Ag24OS7F8 [R3] by DFT (r2SCAN) => volumetric mass density 7.00 g/cm³, energy relative to competing phases 55 meV atom⁻¹, crystal binding energy relative to isolated atoms 3.03 eV per atom
SrRhPb [Pnma] by DFT (r2SCAN) => volumetric mass density 8.85 g/cm³, energy relative to competing phases 46 meV atom⁻¹, crystal binding energy relative to isolated atoms 3.83 eV per atom, DOS at EF 0.66 per eV per atom
Li6AuSn [R-3m] by r2SCAN+rVV10 => volumetric mass density 4.51 g/cm³, energy relative to competing phases 15 meV atom⁻¹, crystal binding energy relative to isolated atoms 2.52 eV per atom, DOS at EF 0.25 per eV per atom
hexagonal CrSi2 by DFT (r2SCAN) => volumetric mass density 5.17 g/cm³, crystal binding energy relative to isolated atoms 4.52 eV per atom [experiment: density = 4910 kg/m³ (C40)]
Mg2ZnP2 [P3m1] by DFT (r2SCAN) => volumetric mass density 3.19 g/cm³, energy relative to competing phases 15 meV atom⁻¹, crystal binding energy relative to isolated atoms 2.97 eV per atom
Cu32Cd15ZnO64 [I-4] by r2SCAN+U => volumetric mass density 6.73 g/cm³, energy relative to competing phases 9 meV atom⁻¹
PdCu3Ga8 [Pm-3m] by DFT (r2SCAN) => volumetric mass density 7.30 g/cm³, energy relative to competing phases -2 meV atom⁻¹, crystal binding energy relative to isolated atoms 3.40 eV per atom, DOS at EF 0.29 per eV per atom
Y3Mg5 [Cmmm] by DFT (r2SCAN) => volumetric mass density 3.05 g/cm³, energy relative to competing phases 25 meV atom⁻¹, crystal binding energy relative to isolated atoms 2.71 eV per atom, DOS at EF 0.68 per eV per atom